{"formula": "alpha-cristobalite SiO2 (101) surface carrying 4.9 × 10¹⁴ single silanols/cm²", "case": "band of the O-H stretch of OH bonded to Si (the lower in wavenumber of 2 such; one mode per cell) at the reacting site after the step O-SiMe3* + Si2Cl6 → O-Si(SiCl3)Cl2* + SiMe3Cl (earlier: SiMe3(NMe2) binds at O-H and loses NMe2 as HNMe2; SiCl3 = trichlorosilyl), 1.6 nm² per periodic cell", "xc": "DFT-PBEsol", "remark": "the product may have lower forms", "mean length of the stretching bonds [Å]": 0.974}